initially bare CoSi2(111), ending in a Si-Co-Si trilayer, after adsorbing 3.6 F per nm², 1.10 nm² surface cell by r²SCAN+rVV10 => mean Bader charge (added F bonded to 1 Si) -0.87 e, mean F-Si bond length (added F bonded to 1 Si) 1.603 Å
initially bare AlN(10-10), after adsorbing 6.5 HF per nm², 0.93 nm² cell by r²SCAN+rVV10 => mean Bader charge (added F bonded to 1 Al) -0.88 e, mean F-Al bond length (added F bonded to 1 Al) 1.663 Å